- Li9NSe3 (space group Pm-3m, cubic): PBEsol mean electron mass 0.34 electron masses
- C12H6N2O2S2 (space group P21/c): HSE06+D3(BJ) theoretical band gap 1.63 eV
- C10H4As2S2 (space group P2_1/c, monoclinic): r²SCAN+D4 hole mass (harmonic mean over directions) 4.298 m_e
- CdZnSSe (space group P6_3mc, hexagonal): HSE06 (remark: doubtful: two programs disagree under PBEsol) lattice constant c 13.39 Å
- Sr2NiPdS4 (space group C2/m): r2SCAN (remark: doubtful: the gap is so narrow that the bands may be inverted) hole mass (harmonic mean over directions) 2.929 m_e
- CrTi2Te4 (space group C2/m), spins up-up-down: BEEF-vdW net moment 0.19 μB per atom
- Sc3C2 (space group P-3m1, trigonal): r²SCAN+SOC energy of formation -0.66 eV per atom
- Ti3SiGe (space group Cmcm, orthorhombic): HSE06 lowest optical phonon at the zone centre (negative if imaginary) 76.07 cm⁻¹
- Pb2LaTaO6 (space group R-3): HSE06 volume 15.6 Å³ per atom
- Al2LaSi2 (space group P4/mmm, tetragonal): r2SCAN energy of formation -0.42 eV per atom
- Li3NbO8 (space group I-42m, tetragonal): MACE-MPA-0 (machine-learned potential) bulk modulus 58 GPa
- HgZn3Se3Te (space group R3m, rhombohedral): Stillinger-Weber (force field) lowest optical phonon at the zone centre (negative if imaginary) 36.22 cm⁻¹
- Ta2In2C (space group R-3m, rhombohedral): r2SCAN volume 17.4 Å³ per atom
- KLiZn3O4 (space group Cm, monoclinic), +1% biaxial strain in the (001) plane: PBEsol mean electron mass 0.28 electron masses
- RbPbBi (space group P6_3mc, hexagonal), +3% biaxial strain in the (11-20) plane: HSE06 theoretical band gap 0.37 eV
- TiV3Mn4 (space group C2/m, monoclinic): PET-OMat-S (machine-learned potential) volume 12.2 Å³ per atom
- ordered Sc0.5Ga0.5N (space group P3m1, trigonal), at 3 GPa: PBEsol mean electron mass 0.22 electron masses
- beta-KrF2 (space group P42/mnm): r²SCAN+D3(BJ) lowest optical phonon at the zone centre (negative if imaginary) 34.06 cm⁻¹
- Pd4Ge (space group P-1, triclinic): r2SCAN energy of formation -0.34 eV per atom
- Nb3GaN (space group Cmcm), +1.6% biaxial strain in the (001) plane: HSE06 theoretical band gap 0.00 eV
- La2MnPt3As4 (space group P-4m2), spins ferromagnetic: LDA (remark: doubtful: it includes the strain energy of another functional's geometry) energy of formation -0.81 eV per atom
- CoPtSi4 (space group P4/mmm): r2SCAN volume 14.1 Å³ per atom
- KNaTa2O6 (space group Amm2, orthorhombic), +1.5% biaxial strain in the (001) plane: PBEsol lattice constant a 8.056 Å, lattice constant b 5.698 Å, lattice constant c 5.555 Å, density 6.771 g/cm³, mean distance to the nearest neighbour 2.151 Å, shortest distance from K to its first shell of neighbours 2.777 Å
- RbIn3I4 (space group Cmmm, orthorhombic): evGW+BSE refractive index at 589 nm with excitons 2.465